First-principles data

According to MGGAC, CsCl-type PdCu (remark: doubtful: the average over energy may be far from the value at the Fermi level itself, and can even change the other way) has a near-Fermi-level density of states (DOS, window half-width ≈ 0.4 eV) of 0.934 states/eV per atom.

According to N12, Fe substituting for Co (site 2 of 4) in Zr3Co8In [P3m1] (1 in 24) has a near-Fermi-level density of states (DOS, window half-width ≈ 0.4 eV) of 1.364 states/eV per atom, a DOS spin polarization near EF of -29.64 %, a net magnetic moment of the simulation cell (spin only) of 14.41 μB and a highest spin magnetic moment among all atomic sites of 1.948 μB.

At the optB88-vdW level, a Nb substitutional (Nb_{Sn}) in α-Sn (3.12% Nb doping) shows a near-Fermi-level density of states (DOS, window half-width ≈ 0.4 eV) of 0.278 states/eV per atom.

At the HSE06 hybrid DFT level, C incorporated on the N sublattice (C_{N}) (site 1 of 3) in triclinic HfTi5N5 [#2] (1 of 15 replaced) shows a near-Fermi-level density of states (DOS, window half-width ≈ 0.4 eV) of 0.326 states/eV per atom.

According to MGGAC, triclinic HfPtSe3Te [#1] (remark: doubtful: the average over energy may be far from the value at the Fermi level itself, and can even change the other way) has a near-Fermi-level density of states (DOS, window half-width ≈ 0.4 eV) of 0.150 states/eV per atom.

At the r2SCAN meta-GGA level, triclinic CrSi4P4 [#1] shows a near-Fermi-level density of states (DOS, window half-width ≈ 0.4 eV) of 0.188 states/eV per atom and a highest spin magnetic moment among all atomic sites of 2.250 μB.

According to DFT (PBEsol), a neutral Au-on-Pd antisite defect (Au_{Pd}) (site 2 of 2) in tetragonal Pd3Au [#139] (supercell of 32 atoms) has a near-Fermi-level density of states (DOS, window half-width ≈ 0.4 eV) of 1.415 states/eV per atom.

At the HISS level, Ga incorporated on the Sn sublattice (Ga_{Sn}) (10-fold site) in hexagonal Pt2Sn3 [#194] (16.7% Ga doping) shows a near-Fermi-level density of states (DOS, window half-width ≈ 0.4 eV) of 0.226 states/eV per atom.

According to BLYP, monoclinic La2Cu2AsP [#12] has a near-Fermi-level density of states (DOS, window half-width ≈ 0.4 eV) of 0.630 states/eV per atom.

At the r2SCAN meta-GGA level, tetragonal CdPbS2 [#123] shows a near-Fermi-level density of states (DOS, window half-width ≈ 0.4 eV) of 0.110 states/eV per atom.

At the HSE06 hybrid DFT level, Sb incorporated on the As sublattice (Sb_{As}) in trigonal HfTiAsP [#164] (1 of 8 replaced) shows a near-Fermi-level density of states (DOS, window half-width ≈ 0.4 eV) of 0.247 states/eV per atom.

According to BEEF-vdW, a neutral In-on-La antisite defect (In_{La}) in cubic La6In2C [#225] (supercell of 36 atoms) has a near-Fermi-level density of states (DOS, window half-width ≈ 0.4 eV) of 1.080 states/eV per atom.

According to r2SCAN+rVV10, a neutral Ni monovacancy (V_{Ni}) (site 2 of 4) in tetragonal RhCo2Ni9 [#123] (supercell of 48 atoms) has a near-Fermi-level density of states (DOS, window half-width ≈ 0.4 eV) of 1.063 states/eV per atom, a DOS spin polarization near EF of -70.19 %, a net magnetic moment of the simulation cell (spin only) of 46.42 μB and a highest spin magnetic moment among all atomic sites of 2.088 μB.

According to r2SCAN meta-GGA, a neutral As monovacancy (V_{As}) (site 3 of 3) in tetragonal La2Pd3AuAs4 [#115] (supercell of 30 atoms) has a near-Fermi-level density of states (DOS, window half-width ≈ 0.4 eV) of 0.381 states/eV per atom.

At the HSE06 hybrid DFT level, Mg2ScZn [F-43m] shows a near-Fermi-level density of states (DOS, window half-width ≈ 0.4 eV) of 0.350 states/eV per atom.

According to HSE12s, tetragonal YAu2Si2 [#139] has a near-Fermi-level density of states (DOS, window half-width ≈ 0.4 eV) of 0.208 states/eV per atom.

At the HSE06 hybrid DFT level, hexagonal VWRu6 [#187] shows a near-Fermi-level density of states (DOS, window half-width ≈ 0.4 eV) of 0.958 states/eV per atom.

At the vdW-DF2 level, a neutral Pd monovacancy (V_{Pd}) in monoclinic CaPdAu [#12] (supercell of 36 atoms) shows a near-Fermi-level density of states (DOS, window half-width ≈ 0.4 eV) of 0.377 states/eV per atom.

According to DFT-LDA, TiInAl2N4 [Pm] has a near-Fermi-level density of states (DOS, window half-width ≈ 0.4 eV) of 0.413 states/eV per atom, a DOS spin polarization near EF of 15.89 % and a highest spin magnetic moment among all atomic sites of 0.413 μB.

At the DFT (PBEsol) level, a neutral Co-on-W antisite defect (Co_{W}) in tetragonal WCo2Ni [#123] (supercell of 32 atoms) shows a near-Fermi-level density of states (DOS, window half-width ≈ 0.4 eV) of 0.891 states/eV per atom, a DOS spin polarization near EF of -24.65 %, a net magnetic moment of the simulation cell (spin only) of 6.166 μB and a highest spin magnetic moment among all atomic sites of 2.011 μB.

According to r2SCAN-L, tetragonal TaNb4 [#87] has a near-Fermi-level density of states (DOS, window half-width ≈ 0.4 eV) of 1.434 states/eV per atom.

At the HSE06 hybrid DFT level, a neutral Pt monovacancy (V_{Pt}) in tetragonal Sc3Pt2Au [#123] (supercell of 24 atoms) (remark: doubtful: the average over energy may be far from the value at the Fermi level itself, and can even change the other way) shows a near-Fermi-level density of states (DOS, window half-width ≈ 0.4 eV) of 0.510 states/eV per atom.

According to r2SCAN meta-GGA, Nb incorporated on the Ta sublattice (Nb_{Ta}) in theta-TaN (12.5% Nb doping) has a near-Fermi-level density of states (DOS, window half-width ≈ 0.4 eV) of 0.045 states/eV per atom.

At the DFT (PBEsol) level, Ge incorporated on the C sublattice (Ge_{C}) in cubic Mn23C6 [#225] (1 of 6 replaced) (remark: doubtful) shows a near-Fermi-level density of states (DOS, window half-width ≈ 0.4 eV) of 1.127 states/eV per atom, a DOS spin polarization near EF of 5.37 %, a net magnetic moment of the simulation cell (spin only) of 9.242 μB and a highest spin magnetic moment among all atomic sites of 1.810 μB.